{"compound": "bare Co(0001) slab", "system": "O atom (bonded to C, and to 2 Co of the surface) of intact adsorbed acetic acid, coverage 1.19 × 10¹⁴ cm⁻²", "method": "r2SCAN+rVV10", "length of the O–C bond [Å]": 1.25, "minimum adsorbate–substrate bond length d(O–Co) [Å]": 2.06, "maximum O–Co bond distance to the substrate [Å]": 2.15, "height above the topmost non-hydrogen atom of the adsorbate-free surface [Å]": 1.7}
{"compound": "gas-phase dissociative ionization e⁻ + CrO2HEt → CrO2Et + H⁺ + 2 e⁻", "method": "CCSD(T)//ωB97X-D3(BJ)", "remark": "not checked against measurements; some of this molecule's thresholds have a large triples correction", "0 K thermochemical limit for the reaction [eV]": 16.04}
{"compound": "amorphous In-Ga-O with In:Ga = 1:5", "system": "H on metal at an O vacancy holding one H (charge -1; with two electrons trapped on metals)", "method": "HSE06 on r2SCAN geometries", "remark": "such values missed their lab check, which had only other elements; a learned potential made the glass; some sites include a lasting rearrangement of the glass; most sites are probably less stable than at charge +1", "magnitude of the ²H NQCC C_Q, 6-site average [MHz]": 0.083, "min. absolute ²H QCC (C_Q, 6 sites) [MHz]": 0.072, "magnitude of the ²H NQCC C_Q, highest of 6 sites [MHz]": 0.097, "standard deviation (1σ) of the magnitude of the ²H quadrupolar coupling constant C_Q over 6 sites [MHz]": 0.010}
{"compound": "gaseous AlH(CH3)Cl", "system": "10 Pa in 100 Pa N2", "method": "unimolecular rate theory on ωB97M(2)//PBE0-D3(BJ)", "remark": "the same calculation in ωB97M-V missed its lab check on main-group rates", "log10 of the total rate of unimolecular breakdown in one step, in s⁻¹, at 100 °C": -29.6, "log10 of the total rate of unimolecular breakdown in one step, in s⁻¹, at 200 °C": -20.5, "log10 of the total rate of unimolecular breakdown in one step, in s⁻¹, at 300 °C": -14.4, "log10 of the total rate of unimolecular breakdown in one step, in s⁻¹, at 400 °C": -10.1, "decomposition temperature at a total one-step unimolecular rate of 0.01 s⁻¹ [°C]": 735}
{"compound": "scission of surface-bound CH2C into surface-bound CH2 and a carbon adatom on W(110)", "method": "r2SCAN+rVV10//rev-vdW-DF2", "remark": "the same calculation in rev-vdW-DF2 missed its lab check", "barrier height from the adsorbed reactant to the transition state [eV]": 1.17}
{"compound": "interstitial H in amorphous Ga-Zn oxide (Ga:Zn = 5:1)", "system": "charge +1, as a hydroxyl whose O is bonded to Ga at 1.88 Å, Zn at 1.97 Å, with the next O 2.19 Å from H", "method": "DFT-r2SCAN", "remark": "a learned potential made the glass; this method's wavenumbers just missed their lab check", "harmonic wavenumber of the O–H stretching mode [cm^-1]": 3669, "d_O-H [Å]": 0.969, "H Bader charge [e]": 0.60}
{"compound": "amorphous In-Ga-Zn oxide (In:Ga:Zn = 3:1:2)", "system": "In atom (neighbours O at 2.05, 2.13, 2.17 and 2.18 Å; H at 1.84 Å; nearest metal Zn at 3.05 Å; 1.84 Å from the defect) at an O vacancy holding one H (charge 0; as H on metal; the missing O was bonded to 3 In; nearest metals In at 2.0 Å, In at 2.2 Å, In at 2.4 Å, Zn at 3.4 Å and Zn at 3.5 Å)", "method": "DFT-r2SCAN", "remark": "a learned potential made the glass; it may ionize in a larger cell; this form is never the stable one in HSE06", "local s spin magnetization inside the PAW sphere [electrons]": 0.025, "p-orbital spin population in the atom's PAW sphere [electrons]": 0.027, "d component of the site-projected spin magnetisation (PAW sphere) [electrons]": 0.003}
{"compound": "AlAs", "system": "P interstitial defect, lowest-energy structure on the migration pathway", "method": "DFT-HSE06", "remark": "a rival form or path lies close; a doubtful electronic state; not checked against measurements", "relaxation volume in charge state +1 with the Fermi level at the valence band maximum [Å3]": 20.9, "charge-state +1 relaxation volume, Fermi level pinned to the conduction band edge [Å3]": 17.4}
{"compound": "gaseous Rh(cod)Cp", "system": "10 Pa in 100 Pa of N2, cod: 1,5-cyclooctadiene", "method": "unimolecular rate theory on ωB97M(2)//PBE0-D3(BJ)", "remark": "the same calculation in ωB97M-V missed its lab check on main-group rates; faster routes may be missing; the fastest channel needs a change of spin, so may be far slower", "log10(k_max / s⁻¹) for total one-step unimolecular decomposition at 100 °C, with k_max an upper bound": -35.1, "log10(k_max / s⁻¹) for total one-step unimolecular decomposition at 200 °C, with k_max an upper bound": -23.5, "log10(k_max / s⁻¹) for total one-step unimolecular decomposition at 300 °C, with k_max an upper bound": -15.9, "log10(k_max / s⁻¹) for total one-step unimolecular decomposition at 400 °C, with k_max an upper bound": -10.6, "T at which k_uni,max = 0.01 s⁻¹ (upper bound, all one-step unimolecular decomposition channels) [°C]": 665}
{"compound": "NiSi", "space_group": "Pnma, #62", "system": "Si-site Cu", "method": "PBEsol + defect scattering theory", "remark": "not checked against measurements", "orientationally averaged specific residual resistivity (dilute limit) [μΩ cm per at.%]": 5.85}
{"compound": "an adlayer of CH3 on Si-terminated tetragonal MoSi2(112)", "system": "1.24 nm² cell", "method": "rev-vdW-DF2", "remark": "not checked against measurements; the surface itself rearranges", "average adsorption energy per adsorbate at a coverage of 6.5 nm⁻² (negative if bound) [eV]": -2.42, "average adsorption energy per adsorbate at a coverage of 8.1 nm⁻² (negative if bound) [eV]": -2.24, "average adsorption energy per adsorbate at a coverage of 9.7 nm⁻² (negative if bound) [eV]": -2.06, "average adsorption energy per adsorbate at a coverage of 10.5 nm⁻² (negative if bound) [eV]": -1.95, "average adsorption energy per adsorbate at a coverage of 12.9 nm⁻² (negative if bound) [eV]": -1.46}
{"compound": "first intermediate in the aqueous cleavage of the Ge-Ge bond of Ge(OH)3-GeH3 (a cluster model of germanium) by F⁻", "system": "3 further explicit waters, etchant at 1 mol/L, associative path; at this point: adduct", "method": "ωB97M-V/SMD//B3LYP-D4", "Wiberg bond order (WBO) of the germanium–germanium bond to the leaving group": 0.89, "intrinsic atomic orbital partial charge on the central germanium atom [e]": 1.38, "leaving-germanium IAO charge [e]": 0.23, "Wiberg bond order of the new Ge–F bond": 0.38}